Simulation summary

RbYOTe in Pmm2, (001) biaxial strain, ε = -0.75% by PBE -> cell volume per atom 34 Å3/atom
YScN₂ in P4/mmm, uniaxial strain ∥ [100]: -1.5% by PBEsol -> cell volume per atom 13 Å3/atom
Y₂AuAgSb₄ in P4̄m2 by PBEsol -> cell volume per atom 23 Å3/atom
ZrTa₂ in Fd3̄m by vdW-DF-cx -> cell volume per atom 20 Å3/atom